Simulation summary

* Bi2Te3-type indium sesquitelluride, Cd substitutional on In (Cd$_\text{In}$), sublattice concentration 1/14: HSE06+D3(BJ) density of states within about 0.4 eV of the Fermi level 0.220 states/eV per atom
* germanium(II) selenide (P6$_3$/mmc): HSE density of states within about 0.4 eV of the Fermi level 0.111 states/eV per atom
* CrSr$_2$BaF$_8$ (P$\bar{1}$): HISS largest spin moment on one atom 3.308 μB
* Sn$_2$CaS$_5$ (Pmmn), atomically thin sheet, 1L nanosheet: r2SCAN+rVV10 formation energy -0.9 eV/atom
* Al$_4$GaIn$_3$N$_8$ (P3m1), neutral Al-site vacancy (V$_\text{Al}$) (site 2 of 4), pure-element reservoirs, 48-atom supercell: r²SCAN formation energy 8.6 eV
* Mo$_5$Ta$_4$Ti (P4/mmm): EAM (force field) bulk modulus 210 GPa
* diyttrium triselenide (C2/m), neutral Y-site vacancy (V$_\text{Y}$) (site 3 of 3), supercell size: 30 atoms: LDA theoretical widest gap near the Fermi level 0.879 eV, theoretical gap between filled and empty levels 0.178 eV
* (100) GaCuPt$_2$Sr surface (I$\bar{4}$m2), t$_{film}$ = 6.3 Å: HISS (remark: doubtful) density of states within about 0.2 eV of the Fermi level 0.226 states/eV per atom